Calculated properties

Calculations on the reaction I* + H* → HI(g) (recombinative desorption) at two top atoms that surface each other across a trough (Si-I and Ge-H) on otherwise H-saturated Si(110) (1.25 nm² surface cell) with RPBE//r²SCAN+rVV10 (remark: not checked against measurements) yield a reaction energy (to the separated products) of 2.24 eV.